Computed values

At the PET-OMat-S (machine-learned potential) level, tetragonal AgPb$_{3}$ [#139] (biaxial ε$_{∥}$ = -1.5%, (100) plane) shows a volume per atom of 28.3 Å3/atom.